First-principles data

| Formula | Symmetry | Case | Functional | Remark | Principal ²⁷Al hyperfine coupling of smallest magnitude [MHz] | Intermediate-magnitude principal value of the ²⁷Al hyperfine tensor [MHz] | Largest-magnitude principal component of A(²⁷Al) [MHz] |
|---|---|---|---|---|---|---|---|
| alpha-Al2O3 | R-3c | Ca on Al's site next to Si on Al's site, charge +2, spin 1, about C1 symmetry, nucleus: Al with 6 O at 1.80 to 2.20 Å, 2.2 Å from the atom with the most spin | HSE06 hybrid DFT | the isotropic part lacks core polarization | -11.0 | -11.6 | -12.0 |